## Y4CNO2 (I4/mmm)
r²SCAN results
density of states N(E) averaged over approximately E_F ± 0.4 eV: 0.192 states/eV per atom

## tetragonal Ir₂RhGa₄ (I4/mmm), Ag substitutional on Rh, site fraction 1/4
HISS results
density of states N(E) averaged over approximately E_F ± 0.4 eV: 0.299 states/eV per atom